Simulation summary

Compound & Space group & System & Method & Remark & Result \\
\hline
tetragonal Ru3Co2 & I4/mmm & uniaxial [001] strain of -1.2% & r2SCAN meta-GGA & doubtful: it relaxed to a cell whose proportions differ from the given one's by over 8% & volume 12.7 Å³/atom \\
PbSn2Se3 & Immm & +0.75% biaxial strain in the (001) plane & HSE06 hybrid DFT & - & volume 28.2 Å³/atom \\
triclinic C26H18Se2 & P-1 & P = 2 GPa & TASK & doubtful & mean electron effective mass 7.73 m_e \\
Ge3Si3N8 & R3 & +3% uniaxial strain along [0001], other dimensions held & G0W0+BSE & - & refractive index at 589 nm with excitons 2.205 \\
monoclinic V10Ru & C2/m & - & MACE-MPA-0 (machine-learned potential) & - & shear modulus (Hill average) 55.36 GPa; Young's modulus (Hill average) 152.6 GPa; Poisson's ratio (Hill average) 0.378; longitudinal speed of sound in a polycrystal 6.413 km/s; transverse speed of sound in a polycrystal 2.841 km/s; elastic Debye temperature 401.5 K \\
InAl2GaAs2Sb2 & Cm & - & GGA-PBEsol & - & computed band gap 0.35 eV \\
CePt2Zn3 & P6/mmm & - & GGA-PBEsol & - & largest spin moment on one atom 0.466 μB \\
rhombohedral Hg3Zn4S5Se2 & R3m & - & MACE-MPA-0 (machine-learned potential) & without LO-TO splitting & highest zone-center phonon frequency 298 cm-1 \\
tetragonal Ba5SrLa2In8 & I4/mmm & biaxially strained by +2% in the (100) plane, cell otherwise fixed & HSE03 & - & density of states within about 0.4 eV of the Fermi level 0.607 states/eV per atom; energy relative to the unstrained cell 6.607 meV/atom; mean in-plane stress, positive in tension 1.372 GPa \\
monoclinic Li2MgSiS2Te2 & C2 & - & r2SCAN meta-GGA & without LO-TO splitting & highest zone-center phonon frequency 502 cm-1 \\
tetragonal Mg4AgAl3 & P4/mmm & - & r2SCAN meta-GGA & - & lattice constant a 2.983 Å; lattice constant c 16.81 Å; density 3.175 g/cm³; mean distance to the nearest neighbour 2.959 Å \\
monoclinic NaSnF2Br & P21/m & - & r2SCANh & - & computed smallest direct gap 4.275 eV \\